Computed values

tetragonal Ca$_{2}$RuRhGe$_{2}$ (P$\bar{4}$m2, tetragonal)
functional: r²SCAN
remark: metallic, and in good metals electrons carry most of the heat
κ$_{e}$ at room temperature (Wiedemann–Franz, PBEsol): 17 W/(m·K)
bulk-to-shear modulus ratio: 1.60
v$_{l}$: 4.91 km/s
transverse wave speed c$_{T}$: 2.87 km/s
average speed of sound: 3.18 km/s
T$_{Debye}$: 347 K
κ$_{ph}$,min: 0.80 W/(m·K)

monoclinic Pb$_{3}$Sn$_{4}$S$_{8}$ (C2/m, monoclinic)
functional: r²SCAN+rVV10
cell volume per atom: 26.4 Å3/atom

tetragonal EuRuOsP$_{2}$ (I$\bar{4}$m2, tetragonal)
functional: r²SCAN
enthalpy of formation: -0.94 eV atom⁻¹

Hg3SiSe2F6 (P-3m1)
functional: r²SCAN+rVV10
avg. Bader vol. (Hg): 25.6 Å^3
avg. Bader vol. (Si): 2.3 Å^3
avg. Bader vol. (Se): 25.4 Å^3
avg. Bader vol. (F): 13.5 Å^3

orthorhombic Ta$_{3}$Nb$_{3}$Sb$_{2}$ (Pmm2, orthorhombic)
functional: r²SCAN
CIELAB lightness: 79
a*: -2
b* (CIELAB color): -1
C*$_{ab}$: 2

Y2Pt5Au (Pbam)
functional: r²SCAN
second-order elastic constant C$_{44}$: 90.4 GPa
second-order elastic constant C$_{55}$: 90.9 GPa
second-order elastic constant C$_{66}$: 51.7 GPa

rhombohedral BaMnMo$_{2}$O$_{8}$ (R$\bar{3}$, rhombohedral)
functional: r²SCAN+U shifted to the HSE06 gap
direct absorption edge (α = 1 μm⁻¹): 3.95 eV
calculated energy difference ΔE (absorption onset minus band gap): 0.07 eV
direct absorption edge (α = 10 μm⁻¹): 4.01 eV
coefficient of direct absorption for 589 nm light: 0.00 per μm
limiting efficiency of a 0.5-micrometre-thick solar cell based on the direct absorption spectrum: 0.1 %

CeGd2TaO7 (Cmcm)
functional: r²SCAN+U
average QTAIM charge of Ce: 2.15 e
average QTAIM charge of Gd: 2.17 e
average QTAIM charge of Ta: 3.04 e
average QTAIM charge of O: -1.36 e